Calculated properties

Calculations on Fe<sub>3</sub>Co (Immm) with EAM (force field) (remark: without LO-TO splitting) yield a highest Γ-point phonon frequency of 319 1/cm.
With PET-OMat-S (machine-learned potential), we obtain for Ta2NbC3 (Immm) (remark: without LO-TO splitting) a highest Γ-point phonon frequency of 609 1/cm.
Calculations on VWN<sub>2</sub> (Imm2) with DFT (PBE) (remark: without LO-TO splitting) yield a highest Γ-point phonon frequency of 634 1/cm.
With DFT (LDA), we obtain for InGa<sub>2</sub>Al<sub>2</sub>P<sub>5</sub> (Imm2) (remark: without LO-TO splitting) a highest Γ-point phonon frequency of 460 1/cm.
With PET-MAD-S 1.6+D3(BJ) (machine-learned potential), we obtain for Al<sub>4</sub>BSb<sub>5</sub> (Imm2) (remark: without LO-TO splitting) a highest Γ-point phonon frequency of 508 1/cm.
Calculations on Cd<sub>2</sub>HgS<sub>2</sub>Te (P3m1) with PET-OMAD-S (machine-learned potential) (remark: without LO-TO splitting) yield a highest Γ-point phonon frequency of 279 1/cm.
Calculations on MgAl<sub>4</sub> (P-1) with PET-OMAD-S (machine-learned potential) (remark: doubtful; without LO-TO splitting) yield a highest Γ-point phonon frequency of 299 1/cm.
With SevenNet-l3i5 (machine-learned potential), we obtain for Sc<sub>2</sub>InAl<sub>2</sub>N<sub>5</sub> (C2/m) (remark: without LO-TO splitting) a highest Γ-point phonon frequency of 697 1/cm.
Calculations on In<sub>3</sub>PAs<sub>2</sub> (Imm2) with PET-OMAD-S (machine-learned potential) (remark: without LO-TO splitting) yield a highest Γ-point phonon frequency of 309 1/cm.
Calculations on CoAg (P6<sub>3</sub>/mmc) with DFT (PBEsol) (remark: without LO-TO splitting) yield a highest Γ-point phonon frequency of 233 1/cm.
Calculations on RhIrO<sub>4</sub> (Cmmm) with DFT (PBE) (remark: without LO-TO splitting) yield a highest Γ-point phonon frequency of 718 1/cm.
With PET-OMAD-S (machine-learned potential), we obtain for HfNb2C3 (C2/m) (remark: without LO-TO splitting) a highest Γ-point phonon frequency of 675 1/cm.